PBE+D3(BJ) run on LiBiO2 (P4mm), +1.5% biaxial strain in the (100) plane (remark: without LO-TO splitting) finished: top zone-centre optical mode = 503 cm⁻¹
PBE run on orthorhombic TiW (Cmmm), +1% biaxial strain in the (010) plane (remark: without LO-TO splitting) finished: top zone-centre optical mode = 224 cm⁻¹
PBEsol run on CsAuO (Cmcm) (remark: without LO-TO splitting) finished: top zone-centre optical mode = 530 cm⁻¹
PET-OMAD-S (machine-learned potential) run on tetragonal ordered InP0.5As0.5 (P-4m2), +3% biaxial strain in the (001) plane, other dimensions held (remark: without LO-TO splitting) finished: top zone-centre optical mode = 272 cm⁻¹
MACE-MPA-0 (machine-learned potential) run on orthorhombic ordered V2Ga0.5Al0.5B2 (Cmmm) (remark: without LO-TO splitting) finished: top zone-centre optical mode = 872 cm⁻¹
PBEsol run on cubic strontium difluoride (Fm-3m), -1.5% biaxial strain in the (001) plane (remark: without LO-TO splitting) finished: top zone-centre optical mode = 299 cm⁻¹ [measured: unstrained SrF2 (fluorite, Fm-3m): highest zone-centre phonon = 383 cm⁻¹ (300 K)]
PET-OMat-S+D3(BJ) (machine-learned potential) run on orthorhombic Sr2PdO3 (Immm), +2% uniaxial strain along [001], other dimensions held (remark: without LO-TO splitting) finished: top zone-centre optical mode = 622 cm⁻¹
PET-OMat-S (machine-learned potential) run on tetragonal KGdIr2Se6 (P4/mmm) (remark: without LO-TO splitting) finished: top zone-centre optical mode = 304 cm⁻¹
AM05 run on TaNbC2 (P4/mmm) (remark: without LO-TO splitting) finished: top zone-centre optical mode = 619 cm⁻¹
Stillinger-Weber (force field) run on Cd2SSe (P-4m2), +2% uniaxial strain along [100], other dimensions held (remark: without LO-TO splitting) finished: top zone-centre optical mode = 363 cm⁻¹
MACE-MPA-0 (machine-learned potential) run on orthorhombic Sc2NbO5 (Cmc2_1) (remark: without LO-TO splitting) finished: top zone-centre optical mode = 610 cm⁻¹
r2SCAN run on Mg3SbBi (P3m1), -1.6% biaxial strain in the (0001) plane (remark: without LO-TO splitting) finished: top zone-centre optical mode = 251 cm⁻¹
PET-OMAD-S (machine-learned potential) run on MoSeTe, isolated sheet, +3% uniaxial strain along a shortest lattice vector, other dimensions held (remark: without LO-TO splitting) finished: top zone-centre optical mode = 318 cm⁻¹
rigid-ion Morse (force field) run on orthorhombic ordered Sn0.5Ge0.5O2 (Cmmm), +3% biaxial strain in the (010) plane, other dimensions held (remark: without LO-TO splitting) finished: top zone-centre optical mode = 852 cm⁻¹
LDA run on tetragonal ordered Zn0.5Cd0.5Te (P-4m2), +1.2% biaxial strain in the (001) plane (remark: without LO-TO splitting) finished: top zone-centre optical mode = 176 cm⁻¹
PBEsol run on rutile GeO2 (P42/mnm) (remark: without LO-TO splitting) finished: top zone-centre optical mode = 817 cm⁻¹ [measured: highest zone-centre phonon = 870 cm⁻¹ (rutile, B2g Raman)]